Relaxed structures from a DFT study of the reaction B(C2H5)3(g) + H* → B(C2H5)2* + C2H6(g) (exchange with a surface group; the molecule's C atom bonds to the surface group's H atom, and the rest of the molecule stays on the surface) at a surface N adatom on H-covered AlN(0001)-2×2 with N adatoms

They can include metastable forms, forms that only their symmetry keeps from distorting, and reference structures, such as a clean host or a free molecule. Many lattices were held, and may come from another functional. Learned potentials proposed many of the starting structures, and made any amorphous part.

A slab (48 Al, 4 B, 6 C, 9 F, 30 H and 51 N atoms), relaxed in r2SCAN+rVV10 with the first 45 atoms held:
148
Lattice="10.7519 0 0 -5.3759 9.3114 0 0 0 30" pbc="T T F"
F 3.006 1.156 6
F 8.248 2.026 6
F -0.502 3.026 6
F -2.37 4.259 6
F 2.872 5.129 6
F 4.874 6.13 6
F 3.006 7.363 6
F -2.504 8.233 6
F -0.502 9.234 6
B 3.584 0 6.457
B -1.792 3.104 6.457
B 3.584 6.208 6.457
H 8.96 0 6.987
H 0.896 1.552 6.987
H 6.272 1.552 6.987
H 3.584 3.104 6.987
H 0.896 4.656 6.987
H 6.272 4.656 6.987
H -1.792 6.208 6.987
H -4.48 7.76 6.987
H 0.896 7.76 6.987
N 3.584 0 7.997
N 8.96 0 7.997
N 0.896 1.552 7.997
N 6.272 1.552 7.997
N -1.792 3.104 7.997
N 3.584 3.104 7.997
N 0.896 4.656 7.997
N 6.272 4.656 7.997
N -1.792 6.208 7.997
N 3.584 6.208 7.997
N -4.48 7.76 7.997
N 0.896 7.76 7.997
Al 1.792 0 8.585
Al 7.168 0 8.585
Al -0.896 1.552 8.585
Al 4.48 1.552 8.585
Al 1.792 3.104 8.585
Al 7.168 3.104 8.585
Al -0.896 4.656 8.585
Al 4.48 4.656 8.585
Al -3.584 6.208 8.585
Al 1.792 6.208 8.585
Al -0.896 7.76 8.585
Al 4.48 7.76 8.585
N 1.788 0 10.474
N -0.892 1.544 10.471
N 4.48 1.563 10.46
N 1.794 3.118 10.469
N 7.162 3.094 10.462
N -0.884 4.664 10.465
N 4.468 4.651 10.48
N -3.58 6.219 10.457
N 1.786 6.195 10.477
N -0.891 7.755 10.472
N 4.481 7.761 10.461
N 1.796 9.31 10.468
Al 6.271 4.656 11.043
Al 3.595 0.011 11.077
Al 6.255 1.549 11.088
Al 0.904 1.563 11.073
Al -1.786 3.114 11.062
Al 3.583 3.09 11.112
Al 0.887 4.658 11.131
Al -1.783 6.2 11.088
Al 3.578 6.223 11.098
Al 0.902 7.744 11.08
Al 6.255 7.766 11.092
Al 3.597 9.299 11.093
N 0.914 1.579 12.932
N -1.787 3.123 12.945
N 6.279 4.662 12.884
N 0.912 7.735 12.943
N 3.608 0.019 12.967
N 6.246 1.541 12.965
N 3.584 3.078 13.006
N 0.873 4.655 13.044
N -1.787 6.195 12.963
N 3.575 6.238 13.005
N 6.244 7.771 12.973
N 3.609 9.292 12.971
Al 1.798 0.019 13.522
Al -0.88 1.562 13.511
Al 7.155 3.109 13.497
Al 4.502 4.661 13.503
Al 7.156 6.207 13.512
Al -0.881 7.757 13.53
Al 1.8 9.298 13.519
Al 1.793 3.101 13.63
Al 1.785 6.207 13.642
Al 4.489 1.543 13.705
Al -0.937 4.656 13.683
Al 4.485 7.767 13.71
N -0.854 1.573 15.345
N 7.13 3.117 15.334
N 4.551 4.667 15.316
N 7.137 6.202 15.347
N 1.812 9.275 15.348
N 1.801 0.046 15.357
N -0.85 7.748 15.369
N 1.788 3.109 15.534
N 1.762 6.187 15.573
N -0.996 4.657 15.694
N 4.504 1.539 15.785
N 4.494 7.774 15.803
Al 0.88 1.513 16.033
Al 6.297 4.66 15.95
Al 0.891 7.816 16.036
Al 8.891 0.175 16.127
Al 6.465 1.532 16.116
Al 8.833 2.938 16.078
Al 3.587 3.271 16.149
Al -1.912 6.378 16.104
Al -4.289 7.784 16.125
Al -1.867 9.15 16.134
Al 0.865 4.624 16.153
Al 3.568 6.037 16.169
N 8.069 1.568 17.293
N -2.697 7.766 17.302
H 0.678 1.26 17.62
N 3.354 4.654 17.551
H 6.341 4.655 17.585
H 0.767 8.174 17.609
H 0.196 3.617 17.687
H 4.28 4.659 17.998
H -0.147 6.368 17.995
H 8.068 1.567 18.307
H 2.706 2.101 18.304
H -2.694 7.757 18.316
C 0.677 4.33 18.406
B 2.388 4.322 18.747
H -1.309 5.224 18.724
C -0.253 5.521 18.686
H 3.738 6.948 19
H 2 7.238 19.076
C 2.806 2.789 19.17
H 0.504 3.641 19.241
H 3.888 2.827 19.38
C 2.846 6.819 19.631
H -0.001 5.953 19.657
C 2.639 5.347 19.99
H 1.055 1.91 20.133
C 2.104 2.135 20.356
H 3.541 4.995 20.516
H 3.002 7.452 20.512
H 2.568 1.187 20.647
H 1.839 5.269 20.74
H 2.126 2.791 21.233

A slab (48 Al, 4 B, 6 C, 9 F, 30 H and 51 N atoms), relaxed in r2SCAN+rVV10 with the first 45 atoms held:
148
Lattice="10.7519 0 0 -5.3759 9.3114 0 0 0 30" pbc="T T F"
F 3.006 1.156 6
F 8.248 2.026 6
F -0.502 3.026 6
F -2.37 4.259 6
F 2.872 5.129 6
F 4.874 6.13 6
F 3.006 7.363 6
F -2.504 8.233 6
F -0.502 9.234 6
B 3.584 0 6.457
B -1.792 3.104 6.457
B 3.584 6.208 6.457
H 8.96 0 6.987
H 0.896 1.552 6.987
H 6.272 1.552 6.987
H 3.584 3.104 6.987
H 0.896 4.656 6.987
H 6.272 4.656 6.987
H -1.792 6.208 6.987
H -4.48 7.76 6.987
H 0.896 7.76 6.987
N 3.584 0 7.997
N 8.96 0 7.997
N 0.896 1.552 7.997
N 6.272 1.552 7.997
N -1.792 3.104 7.997
N 3.584 3.104 7.997
N 0.896 4.656 7.997
N 6.272 4.656 7.997
N -1.792 6.208 7.997
N 3.584 6.208 7.997
N -4.48 7.76 7.997
N 0.896 7.76 7.997
Al 1.792 0 8.585
Al 7.168 0 8.585
Al -0.896 1.552 8.585
Al 4.48 1.552 8.585
Al 1.792 3.104 8.585
Al 7.168 3.104 8.585
Al -0.896 4.656 8.585
Al 4.48 4.656 8.585
Al -3.584 6.208 8.585
Al 1.792 6.208 8.585
Al -0.896 7.76 8.585
Al 4.48 7.76 8.585
N 1.789 0.002 10.475
N -0.891 1.542 10.47
N 4.48 1.562 10.462
N 1.794 3.117 10.466
N 7.161 3.092 10.463
N 4.468 4.65 10.48
N -0.886 4.663 10.463
N -3.582 6.219 10.457
N 1.786 6.196 10.474
N -0.889 7.756 10.471
N 4.479 7.764 10.461
N 1.796 9.309 10.469
Al 6.271 4.655 11.042
Al 3.595 0.01 11.079
Al 6.255 1.544 11.091
Al 0.903 1.566 11.077
Al -1.785 3.111 11.061
Al 3.58 3.088 11.111
Al 0.888 4.658 11.128
Al -1.782 6.202 11.083
Al 3.578 6.224 11.092
Al 0.903 7.744 11.083
Al 6.255 7.77 11.089
Al 3.595 9.301 11.1
N 0.914 1.586 12.937
N -1.788 3.114 12.941
N 6.278 4.659 12.886
N 0.914 7.732 12.946
N 3.608 0.016 12.972
N 6.245 1.532 12.972
N 3.582 3.076 13.007
N 0.872 4.656 13.032
N -1.788 6.201 12.954
N 3.582 6.238 12.996
N 6.244 7.778 12.968
N 3.602 9.296 12.984
Al 1.796 0.026 13.523
Al -0.875 1.563 13.526
Al 7.158 3.103 13.49
Al 4.496 4.66 13.493
Al 7.158 6.213 13.496
Al -0.876 7.753 13.538
Al 1.794 9.288 13.543
Al 1.788 3.114 13.645
Al 1.791 6.199 13.641
Al 4.486 1.541 13.7
Al -0.939 4.656 13.669
Al 4.486 7.769 13.7
N 7.124 3.107 15.327
N 4.538 4.661 15.312
N 7.125 6.212 15.331
N 1.796 0.058 15.357
N -0.842 1.572 15.368
N -0.842 7.742 15.383
N 1.796 9.258 15.381
N 1.796 6.175 15.55
N 1.793 3.137 15.551
N -1.038 4.658 15.627
N 4.5 1.533 15.8
N 4.498 7.778 15.794
Al 6.302 4.661 15.903
Al 8.887 0.178 16.131
Al 0.902 1.544 16.055
Al 6.463 1.532 16.119
Al 8.837 2.953 16.068
Al 3.589 3.254 16.137
Al 3.584 6.053 16.138
Al -1.92 6.364 16.087
Al -4.293 7.792 16.11
Al 0.903 7.764 16.067
Al -1.874 9.141 16.128
Al 0.803 4.659 16.23
N 8.06 1.577 17.296
N -2.713 7.765 17.291
H 6.329 4.676 17.548
N 3.609 4.585 17.643
H 0.806 1.323 17.662
H 4.643 4.697 17.745
H 0.821 7.936 17.68
C 0.573 4.658 18.214
H 8.079 1.595 18.31
H -2.712 7.748 18.305
H -1.599 4.366 18.432
H -1.082 6.058 18.509
H 0.833 3.659 18.583
H 1.302 5.356 18.652
H 2.947 7.367 18.686
C -0.796 5.032 18.781
H 4.686 7.004 18.79
H 2.582 2.358 18.927
B 3.242 4.473 19.069
C 3.753 7.057 19.366
C 3.032 3.034 19.669
H 4.068 2.662 19.791
H -0.835 4.993 19.877
C 3.428 5.719 20.024
H 3.878 7.864 20.094
H 4.231 5.446 20.729
H 2.543 5.816 20.667
H 1.266 3.27 20.908
C 2.297 2.916 21.003
H 2.259 1.884 21.362
H 2.778 3.518 21.779

A slab (48 Al, 4 B, 6 C, 9 F, 30 H and 51 N atoms), relaxed in r2SCAN+rVV10 with the first 45 atoms held:
148
Lattice="10.7519 0 0 -5.3759 9.3114 0 0 0 30" pbc="T T F"
F 3.006 1.156 6
F 8.248 2.026 6
F -0.502 3.026 6
F -2.37 4.259 6
F 2.872 5.129 6
F 4.874 6.13 6
F 3.006 7.363 6
F -2.504 8.233 6
F -0.502 9.234 6
B 3.584 0 6.457
B -1.792 3.104 6.457
B 3.584 6.208 6.457
H 8.96 0 6.987
H 0.896 1.552 6.987
H 6.272 1.552 6.987
H 3.584 3.104 6.987
H 0.896 4.656 6.987
H 6.272 4.656 6.987
H -1.792 6.208 6.987
H -4.48 7.76 6.987
H 0.896 7.76 6.987
N 3.584 0 7.997
N 8.96 0 7.997
N 0.896 1.552 7.997
N 6.272 1.552 7.997
N -1.792 3.104 7.997
N 3.584 3.104 7.997
N 0.896 4.656 7.997
N 6.272 4.656 7.997
N -1.792 6.208 7.997
N 3.584 6.208 7.997
N -4.48 7.76 7.997
N 0.896 7.76 7.997
Al 1.792 0 8.585
Al 7.168 0 8.585
Al -0.896 1.552 8.585
Al 4.48 1.552 8.585
Al 1.792 3.104 8.585
Al 7.168 3.104 8.585
Al -0.896 4.656 8.585
Al 4.48 4.656 8.585
Al -3.584 6.208 8.585
Al 1.792 6.208 8.585
Al -0.896 7.76 8.585
Al 4.48 7.76 8.585
N 1.789 0.002 10.475
N 7.172 0 10.47
N -0.892 1.544 10.472
N 4.483 1.56 10.461
N 1.792 3.116 10.464
N 7.162 3.092 10.465
N 4.471 4.649 10.482
N -0.888 4.662 10.466
N -3.581 6.218 10.458
N 1.784 6.196 10.471
N -0.89 7.755 10.472
N 4.481 7.767 10.46
Al 6.276 4.653 11.044
Al 3.595 0.009 11.079
Al 6.256 1.547 11.097
Al 0.902 1.565 11.077
Al -1.786 3.111 11.07
Al 3.578 3.084 11.104
Al 0.887 4.658 11.127
Al -1.781 6.201 11.088
Al 3.576 6.227 11.085
Al 0.903 7.745 11.081
Al 6.256 7.769 11.091
Al 3.595 9.303 11.102
N 0.914 1.583 12.937
N 6.284 4.657 12.892
N 0.916 7.734 12.942
N 3.607 0.015 12.971
N 6.248 1.54 12.981
N -1.791 3.114 12.957
N 3.577 3.069 12.991
N 0.871 4.656 13.029
N -1.787 6.2 12.963
N 3.578 6.242 12.98
N 6.247 7.774 12.971
N 3.604 9.298 12.984
Al 1.797 0.025 13.526
Al -0.872 1.561 13.533
Al 7.159 3.103 13.514
Al 4.484 4.658 13.454
Al 7.16 6.214 13.501
Al -0.871 7.756 13.536
Al 1.794 9.289 13.542
Al 1.789 3.114 13.641
Al 1.792 6.199 13.639
Al 4.482 1.541 13.704
Al -0.932 4.655 13.681
Al 4.484 7.766 13.702
N 4.523 4.656 15.26
N 1.798 0.053 15.362
N -0.835 1.573 15.375
N 7.117 3.125 15.377
N 7.125 6.201 15.351
N -0.835 7.743 15.378
N 1.796 9.261 15.376
N 1.795 3.139 15.54
N 1.799 6.174 15.544
N -1.028 4.656 15.644
N 4.497 1.535 15.777
Al 6.247 4.672 15.833
N 4.502 7.773 15.766
Al 8.891 0.169 16.124
Al 0.914 1.549 16.059
Al 6.459 1.521 16.14
Al 8.85 2.948 16.093
Al 3.587 3.272 16.132
Al 3.593 6.04 16.138
Al -1.904 6.365 16.085
Al -4.294 7.794 16.118
Al 0.914 7.762 16.065
Al -1.866 9.142 16.122
Al 0.819 4.656 16.245
N 8.075 1.552 17.295
N -2.695 7.751 17.292
N 3.643 4.653 17.576
H 6.024 4.822 17.555
H 0.854 1.356 17.671
H 0.846 7.948 17.677
H 5.378 2.358 18.189
C 0.633 4.659 18.245
H 8.077 1.555 18.308
H 2.906 4.667 18.279
H -2.688 7.751 18.306
B 4.966 4.582 18.413
H -1.351 3.749 18.501
H -1.377 5.517 18.498
H 5.377 7.614 18.45
H 1.138 5.552 18.643
H 1.164 3.791 18.663
H 3.678 7.2 18.745
C -0.789 4.642 18.813
C 5.263 3.105 18.997
C 4.689 7.159 19.175
H 4.345 2.779 19.515
H 7.359 3.399 19.5
C 5.109 5.737 19.531
C 6.449 2.987 19.949
H -0.818 4.644 19.909
H 6.133 5.758 19.925
H 4.686 7.824 20.044
H 6.655 1.951 20.237
H 4.491 5.399 20.38
H 6.268 3.55 20.868

A slab (48 Al, 4 B, 6 C, 9 F, 30 H and 51 N atoms), relaxed in r2SCAN+rVV10 with the first 45 atoms held:
148
Lattice="10.7519 0 0 -5.3759 9.3114 0 0 0 30" pbc="T T F"
F 3.006 1.156 6
F 8.248 2.026 6
F -0.502 3.026 6
F -2.37 4.259 6
F 2.872 5.129 6
F 4.874 6.13 6
F 3.006 7.363 6
F -2.504 8.233 6
F -0.502 9.234 6
B 3.584 0 6.457
B -1.792 3.104 6.457
B 3.584 6.208 6.457
H 8.96 0 6.987
H 0.896 1.552 6.987
H 6.272 1.552 6.987
H 3.584 3.104 6.987
H 0.896 4.656 6.987
H 6.272 4.656 6.987
H -1.792 6.208 6.987
H -4.48 7.76 6.987
H 0.896 7.76 6.987
N 3.584 0 7.997
N 8.96 0 7.997
N 0.896 1.552 7.997
N 6.272 1.552 7.997
N -1.792 3.104 7.997
N 3.584 3.104 7.997
N 0.896 4.656 7.997
N 6.272 4.656 7.997
N -1.792 6.208 7.997
N 3.584 6.208 7.997
N -4.48 7.76 7.997
N 0.896 7.76 7.997
Al 1.792 0 8.585
Al 7.168 0 8.585
Al -0.896 1.552 8.585
Al 4.48 1.552 8.585
Al 1.792 3.104 8.585
Al 7.168 3.104 8.585
Al -0.896 4.656 8.585
Al 4.48 4.656 8.585
Al -3.584 6.208 8.585
Al 1.792 6.208 8.585
Al -0.896 7.76 8.585
Al 4.48 7.76 8.585
N 7.171 0.006 10.465
N 9.852 1.546 10.472
N 4.485 1.561 10.462
N 1.796 3.112 10.466
N 7.164 3.097 10.471
N 4.476 4.65 10.474
N -0.89 4.663 10.462
N -3.58 6.214 10.464
N 1.788 6.2 10.473
N -0.899 7.752 10.472
N 4.484 7.766 10.461
N -3.588 9.305 10.471
Al 3.592 0.012 11.078
Al 0.896 1.552 11.06
Al 6.259 1.554 11.102
Al -1.786 3.118 11.08
Al 3.592 3.092 11.105
Al 0.882 4.658 11.107
Al 6.272 4.655 11.062
Al -1.784 6.195 11.102
Al 3.589 6.221 11.085
Al 0.896 7.757 11.064
Al 6.258 7.76 11.101
Al 3.592 9.299 11.1
N 0.897 1.556 12.91
N 6.274 4.659 12.913
N 0.899 7.76 12.917
N 3.6 0.024 12.97
N 6.251 1.552 12.989
N -1.779 3.132 12.974
N 3.594 3.083 12.994
N 0.875 4.657 12.998
N -1.78 6.185 12.988
N 3.595 6.234 12.981
N 6.249 7.757 12.985
N 3.595 9.29 12.984
Al 1.79 0.013 13.526
Al -0.887 1.556 13.525
Al 7.164 3.12 13.539
Al 4.494 4.663 13.534
Al 7.163 6.196 13.548
Al -0.885 7.762 13.532
Al 1.787 9.3 13.546
Al 1.782 3.09 13.55
Al 1.789 6.223 13.551
Al 4.483 1.549 13.706
Al -0.896 4.657 13.714
Al 4.483 7.763 13.711
N 1.781 0.035 15.364
N -0.87 1.558 15.363
N 1.766 3.063 15.401
N 7.154 3.141 15.382
N 4.518 4.666 15.373
N 1.778 6.245 15.404
N 7.154 6.177 15.392
N -0.867 7.763 15.371
N 1.775 9.279 15.388
N 4.486 1.555 15.804
N -0.884 4.66 15.819
N 4.488 7.771 15.797
Al 0.878 1.533 15.998
Al 6.269 4.658 16.01
Al 0.88 7.768 16.011
Al 8.873 0.166 16.134
Al 6.463 1.556 16.139
Al 8.872 2.948 16.137
Al 3.5 3.262 16.11
Al 1.099 4.656 16.14
Al -1.881 6.376 16.148
Al -4.29 7.77 16.133
Al -1.885 9.157 16.133
Al 3.503 6.062 16.151
N 8.07 1.558 17.324
N -2.691 7.781 17.321
N 2.761 4.661 17.353
H 0.8 1.449 17.617
H 6.23 4.647 17.642
H 0.804 7.782 17.638
H 8.08 1.557 18.339
H -2.686 7.776 18.335
H 2.864 7.31 18.485
H 2.619 2.231 18.593
H -0.147 3.4 18.673
B 3.004 4.419 18.745
H -2.205 4.934 18.669
H 4.583 6.85 18.657
H -0.708 5.898 18.763
H 4.273 2.714 18.949
C 3.216 2.913 19.221
C 3.624 6.941 19.187
C -1.32 5.149 19.28
C -0.522 3.89 19.58
C 3.214 5.6 19.785
H 3.756 7.725 19.941
H -1.125 3.147 20.11
H 0.349 4.114 20.201
H -1.685 5.62 20.198
H 2.27 5.72 20.343
H 3.941 5.298 20.55
C 3.025 2.538 20.69
H 3.282 1.492 20.881
H 1.985 2.676 21
H 3.646 3.154 21.346

A slab (48 Al, 4 B, 6 C, 9 F, 30 H and 51 N atoms), relaxed in r2SCAN+rVV10 with the first 45 atoms held:
148
Lattice="10.7519 0 0 -5.3759 9.3114 0 0 0 30" pbc="T T F"
F 3.006 1.156 6
F 8.248 2.026 6
F -0.502 3.026 6
F -2.37 4.259 6
F 2.872 5.129 6
F 4.874 6.13 6
F 3.006 7.363 6
F -2.504 8.233 6
F -0.502 9.234 6
B 3.584 0 6.457
B -1.792 3.104 6.457
B 3.584 6.208 6.457
H 8.96 0 6.987
H 0.896 1.552 6.987
H 6.272 1.552 6.987
H 3.584 3.104 6.987
H 0.896 4.656 6.987
H 6.272 4.656 6.987
H -1.792 6.208 6.987
H -4.48 7.76 6.987
H 0.896 7.76 6.987
N 3.584 0 7.997
N 8.96 0 7.997
N 0.896 1.552 7.997
N 6.272 1.552 7.997
N -1.792 3.104 7.997
N 3.584 3.104 7.997
N 0.896 4.656 7.997
N 6.272 4.656 7.997
N -1.792 6.208 7.997
N 3.584 6.208 7.997
N -4.48 7.76 7.997
N 0.896 7.76 7.997
Al 1.792 0 8.585
Al 7.168 0 8.585
Al -0.896 1.552 8.585
Al 4.48 1.552 8.585
Al 1.792 3.104 8.585
Al 7.168 3.104 8.585
Al -0.896 4.656 8.585
Al 4.48 4.656 8.585
Al -3.584 6.208 8.585
Al 1.792 6.208 8.585
Al -0.896 7.76 8.585
Al 4.48 7.76 8.585
N 7.166 0.002 10.466
N 9.849 1.549 10.464
N 4.483 1.564 10.461
N 1.799 3.116 10.47
N 7.157 3.101 10.475
N -0.888 4.664 10.461
N 4.473 4.655 10.476
N -3.581 6.206 10.466
N 1.796 6.2 10.477
N -0.892 7.749 10.474
N 4.48 7.762 10.465
N -3.583 9.304 10.463
Al 0.895 1.551 11.043
Al 3.599 0.011 11.071
Al 6.256 1.552 11.103
Al -1.791 3.121 11.074
Al 3.6 3.098 11.111
Al 0.884 4.666 11.11
Al 6.258 4.653 11.079
Al -1.783 6.194 11.099
Al 3.59 6.215 11.11
Al 0.902 7.748 11.077
Al 6.261 7.76 11.083
Al 3.589 9.304 11.087
N 0.893 1.549 12.885
N 6.245 4.656 12.94
N 0.912 7.738 12.938
N 3.612 0.018 12.959
N 6.248 1.545 12.986
N -1.791 3.138 12.964
N 3.606 3.089 13.002
N 0.872 4.667 13.004
N -1.785 6.183 12.981
N 3.6 6.231 13.034
N 6.259 7.763 12.957
N 3.592 9.304 12.964
Al 1.801 0.014 13.498
Al -0.888 1.568 13.505
Al 1.782 3.084 13.512
Al 7.154 3.113 13.539
Al 7.157 6.199 13.529
Al -0.88 7.754 13.531
Al 1.788 9.296 13.539
Al 4.479 4.651 13.621
Al 1.792 6.207 13.616
Al 4.481 1.542 13.717
Al -0.906 4.654 13.714
Al 4.504 7.801 13.672
N 1.806 0.034 15.332
N -0.874 1.583 15.341
N 1.757 3.04 15.325
N 7.126 3.131 15.38
N 7.135 6.184 15.364
N -0.852 7.737 15.37
N 1.784 9.267 15.377
N 4.464 4.667 15.529
N 1.817 6.2 15.518
N 4.538 7.858 15.702
N 4.482 1.533 15.79
N -0.915 4.653 15.8
Al 0.883 1.524 15.949
Al 6.295 4.662 16.042
Al 0.885 7.77 16.045
Al 8.877 0.202 16.105
Al 6.453 1.539 16.144
Al 8.853 2.954 16.134
Al 3.613 6.249 16.078
Al -1.897 6.364 16.136
Al -4.264 7.79 16.098
Al -1.868 9.144 16.122
Al 3.43 3.195 16.191
Al 1.049 4.573 16.169
N 8.075 1.556 17.31
N -2.69 7.774 17.302
H 0.852 1.438 17.579
N 2.297 4.039 17.6
H 6.507 4.731 17.647
H 0.809 7.932 17.653
H 4.471 5.746 17.813
H 2.852 6.707 17.788
H 1.812 3.206 17.958
H 8.081 1.551 18.324
H -2.699 7.773 18.316
C 3.596 6.127 18.394
H 5.142 3.235 18.456
H 3.841 2.03 18.667
H -0.162 4.069 18.823
B 2.722 4.819 18.926
H 4.655 7.986 18.946
C 4.462 2.773 19.19
H 0.977 6.261 19.217
C 4.151 7.124 19.405
C 1.382 5.357 19.699
C 0.253 4.329 19.81
H 5.099 2.201 19.876
C 3.6 3.824 19.89
H 3.342 7.507 20.032
H 4.875 6.63 20.056
H 0.598 3.387 20.253
H -0.59 4.683 20.412
H 2.919 3.293 20.572
H 4.242 4.419 20.555
H 1.657 5.675 20.716

A slab (48 Al, 4 B, 6 C, 9 F, 30 H and 51 N atoms), relaxed in r2SCAN+rVV10 with the first 45 atoms held:
148
Lattice="10.7519 0 0 -5.3759 9.3114 0 0 0 30" pbc="T T F"
F 3.006 1.156 6
F 8.248 2.026 6
F -0.502 3.026 6
F -2.37 4.259 6
F 2.872 5.129 6
F 4.874 6.13 6
F 3.006 7.363 6
F -2.504 8.233 6
F -0.502 9.234 6
B 3.584 0 6.457
B -1.792 3.104 6.457
B 3.584 6.208 6.457
H 8.96 0 6.987
H 0.896 1.552 6.987
H 6.272 1.552 6.987
H 3.584 3.104 6.987
H 0.896 4.656 6.987
H 6.272 4.656 6.987
H -1.792 6.208 6.987
H -4.48 7.76 6.987
H 0.896 7.76 6.987
N 3.584 0 7.997
N 8.96 0 7.997
N 0.896 1.552 7.997
N 6.272 1.552 7.997
N -1.792 3.104 7.997
N 3.584 3.104 7.997
N 0.896 4.656 7.997
N 6.272 4.656 7.997
N -1.792 6.208 7.997
N 3.584 6.208 7.997
N -4.48 7.76 7.997
N 0.896 7.76 7.997
Al 1.792 0 8.585
Al 7.168 0 8.585
Al -0.896 1.552 8.585
Al 4.48 1.552 8.585
Al 1.792 3.104 8.585
Al 7.168 3.104 8.585
Al -0.896 4.656 8.585
Al 4.48 4.656 8.585
Al -3.584 6.208 8.585
Al 1.792 6.208 8.585
Al -0.896 7.76 8.585
Al 4.48 7.76 8.585
N 1.789 0.001 10.475
N 7.172 0 10.467
N 9.859 1.543 10.472
N 4.48 1.562 10.462
N 1.794 3.116 10.469
N 7.161 3.093 10.464
N 4.471 4.65 10.477
N -0.887 4.664 10.465
N -3.581 6.22 10.458
N 1.786 6.196 10.476
N -0.892 7.757 10.472
N 4.481 7.765 10.461
Al 6.272 4.655 11.045
Al 3.594 0.012 11.083
Al 6.254 1.547 11.095
Al 0.902 1.561 11.077
Al -1.787 3.111 11.063
Al 3.585 3.09 11.11
Al 0.886 4.657 11.124
Al -1.784 6.203 11.087
Al 3.584 6.223 11.091
Al 0.902 7.749 11.078
Al 6.255 7.769 11.095
Al 3.594 9.3 11.102
N 0.912 1.578 12.937
N -1.788 3.118 12.947
N 6.281 4.66 12.887
N 0.912 7.741 12.938
N 3.605 0.021 12.976
N 6.244 1.538 12.976
N 3.587 3.079 13.002
N 0.868 4.655 13.037
N -1.789 6.201 12.963
N 3.59 6.237 12.991
N 6.243 7.775 12.976
N 3.602 9.294 12.986
Al 1.796 0.02 13.536
Al -0.88 1.561 13.528
Al 7.155 3.108 13.502
Al 4.503 4.66 13.508
Al 7.153 6.21 13.512
Al -0.877 7.76 13.538
Al 1.793 9.296 13.546
Al 1.797 3.103 13.62
Al 1.8 6.211 13.607
Al 4.486 1.547 13.717
Al -0.946 4.657 13.667
Al 4.485 7.766 13.716
N 7.135 3.114 15.337
N 4.554 4.66 15.325
N 7.133 6.206 15.346
N 1.796 0.05 15.373
N -0.85 1.572 15.367
N -0.844 7.752 15.38
N 1.794 9.266 15.384
N 1.791 3.126 15.521
N 1.793 6.183 15.502
N -1.011 4.661 15.688
N 4.497 1.545 15.807
N 4.494 7.776 15.808
Al 0.893 1.536 16.046
Al 6.301 4.658 15.955
Al 0.904 7.77 16.048
Al 8.884 0.174 16.144
Al 6.461 1.542 16.131
Al 8.832 2.938 16.097
Al 0.845 4.655 16.058
Al -1.919 6.385 16.104
Al -4.292 7.782 16.133
Al -1.869 9.151 16.146
Al 3.578 3.286 16.182
Al 3.575 6.032 16.176
N 8.064 1.57 17.308
N -2.691 7.758 17.31
N 3.385 4.667 17.596
H 6.378 4.652 17.586
H 0.771 1.375 17.651
H 0.934 5.56 17.724
H 0.842 7.867 17.666
H 0.714 3.686 17.793
H 4.333 4.665 17.995
H 8.068 1.584 18.322
H -2.688 7.745 18.325
C 0.905 4.634 18.353
H 2.954 2.347 18.692
H -1.253 4.853 18.762
B 2.466 4.533 18.911
C -0.284 4.859 19.284
H 2.431 6.727 19.432
C 2.819 3.06 19.535
H -0.186 5.828 19.778
H 3.934 5.927 19.833
C 2.838 5.799 19.872
H 0.894 2.165 20.01
H 3.815 3.117 20.005
H -0.324 4.09 20.056
C 1.84 2.404 20.508
H 2.227 1.464 20.916
C 2.441 5.731 21.347
H 1.61 3.055 21.356
H 1.364 5.595 21.484
H 2.933 4.889 21.844
H 2.723 6.637 21.896
